{"formula": "parallel bilayer of GaSe-type AlS on H-MoTe2 in AbA AbbA stacking", "case": "anion positions in capital letters, lowest plane first, strained to remove the lattice mismatch", "xc": "r2SCAN+rVV10", "remark": "not checked against measurements", "energy relative to AbA BccB stacking [meV per unit cell]": 65.42, "interlayer spacing d (between the facing atomic planes) [Å]": 4.053, "ΔV (top vacuum − bottom vacuum) [mV]": 38.1}